First-principles data

Q: What does r²SCAN+rVV10 shifted to the HSE06 gap give for monoclinic Ca₃AsP (C2/c)?
A: The 589 nm refractive index along an indicatrix axis inclined at 47° to a is 3.14, the refractive index at 589 nm at 42° to the c axis is 3.25 and the index of refraction for b-polarized light (589 nm) is 3.26.